Simulation summary

formula & theory & remark & decadic logarithm of the forward rate coefficient in s⁻¹ at 200 °C & decadic logarithm of the forward rate coefficient in s⁻¹ at 300 °C & decadic logarithm of the forward rate coefficient in s⁻¹ at 400 °C & lg(k$_{rev}$/s⁻¹) at 300 °C, site-normalised, unit coverages & base-10 logarithm of the reactive sticking coefficient at 300 °C \\
\hline
H-transfer step from adsorbed HCOOH to the Ru(10-11) surface, HCOOH* → COOH* + H* & harmonic transition-state theory on r2SCAN+rVV10//rev-vdW-DF2 & the same calculation in rev-vdW-DF2 missed its lab check on barriers & 13.0 & 13.1 & 13.1 & 4.1 & 0.0 \\